DFT-r2SCAN predicts that Ag₂AuGe (space group F-43m) has an electrons per atom (filled shells, Ag 4d) of 9.8, a band centre from the Fermi level (filled shells, Ag 4d) of -4.95 eV, an electrons per atom (filled shells, Au 5d) of 9.7, a band centre from the Fermi level (filled shells, Au 5d) of -4.72 eV, an electrons per atom (filled shells, Ge 4s) of 1.8 and a band centre from the Fermi level (filled shells, Ge 4s) of -8.12 eV. DFT-r2SCAN predicts that Rh₅Ga₂Si (space group Pbam) has an electrons per atom (filled shells, Si 3p) of 2.6 and a band centre from the Fermi level (filled shells, Si 3p) of -4.53 eV. DFT-r2SCAN predicts that Ni6Cu5Ga (space group Immm) has an electrons per atom (filled shells, Ni 3d) of 8.9, a band centre from the Fermi level (filled shells, Ni 3d) of -1.50 eV, an electrons per atom (filled shells, Cu 3d) of 9.7, a band centre from the Fermi level (filled shells, Cu 3d) of -2.93 eV, an electrons per atom (filled shells, Ga 4s) of 1.3 and a band centre from the Fermi level (filled shells, Ga 4s) of -7.56 eV. DFT-r2SCAN gives Y₂Ni₃PtGa₂ (space group P3m1) an electrons per atom (filled shells, Ga 4s) of 1.2, a band centre from the Fermi level (filled shells, Ga 4s) of -7.24 eV, an electrons per atom (filled shells, Ga 4p) of 2.5 and a band centre from the Fermi level (filled shells, Ga 4p) of -3.20 eV. DFT-r2SCAN gives CaLa₂S₂F₄ (space group I4/mmm) an electrons per atom (filled shells, La 5d) of 1.4, a band centre from the valence band top (filled shells, La 5d) of -3.35 eV, an electrons per atom (filled shells, La 4f) of 0.2, a band centre from the valence band top (filled shells, La 4f) of -2.00 eV, an electrons per atom (filled shells, S 3p) of 4.6 and a band centre from the valence band top (filled shells, S 3p) of -1.28 eV. r2SCAN+rVV10 gives K₂Hg₃Ta₂S₈ (space group C2) an electrons per atom (filled shells, K 3p) of 6.0, a band centre from the valence band top (filled shells, K 3p) of -13.14 eV, an electrons per atom (filled shells, Hg 5d) of 9.9, a band centre from the valence band top (filled shells, Hg 5d) of -6.26 eV, an electrons per atom (filled shells, Ta 5d) of 3.6 and an electrons per atom (filled shells, S 3p) of 4.7. DFT-r2SCAN gives Sc₅CSe₂ (space group Pbam) an electrons per atom (filled shells, Sc 3d) of 1.9, a band centre from the Fermi level (filled shells, Sc 3d) of -1.92 eV, an electrons per atom (filled shells, C 2p) of 3.5, a band centre from the Fermi level (filled shells, C 2p) of -2.71 eV, an electrons per atom (filled shells, Se 4p) of 4.7 and a band centre from the Fermi level (filled shells, Se 4p) of -5.12 eV. r2SCAN+rVV10 predicts that C12H12N2O4 (space group P-1) has an electrons per atom (filled shells, N 2p) of 3.6 and a band centre from the valence band top (filled shells, N 2p) of -6.03 eV. DFT-r2SCAN gives YBiMoO₆ (space group P-31c) an electrons per atom (filled shells, Y 4d) of 1.1, a band centre from the valence band top (filled shells, Y 4d) of -3.74 eV, an electrons per atom (filled shells, Bi 6s) of 1.8, a band centre from the valence band top (filled shells, Bi 6s) of -8.74 eV, an electrons per atom (filled shells, Bi 6p) of 1.2 and a band centre from the valence band top (filled shells, Bi 6p) of -4.61 eV. r2SCAN+rVV10 predicts that Ba₅As₃H (space group P6₃/mcm) has an electrons per atom (filled shells, Ba 5p) of 6.0, a band centre from the valence band top (filled shells, Ba 5p) of -13.69 eV, an electrons per atom (filled shells, As 4s) of 1.8, a band centre from the valence band top (filled shells, As 4s) of -9.30 eV, an electrons per atom (filled shells, As 4p) of 4.9 and a band centre from the valence band top (filled shells, As 4p) of -1.37 eV. DFT-r2SCAN gives Mg2Au8Zn (space group Immm) an electrons per atom (filled shells, Au 5d) of 9.8, a band centre from the Fermi level (filled shells, Au 5d) of -4.58 eV, an electrons per atom (filled shells, Zn 3d) of 10 and a band centre from the Fermi level (filled shells, Zn 3d) of -7.68 eV. r2SCAN+rVV10 gives Ca₆Sn₂NCl (space group Fm-3m) an electrons per atom (filled shells, Cl 3p) of 5.7 and a band centre from the valence band top (filled shells, Cl 3p) of -7.81 eV.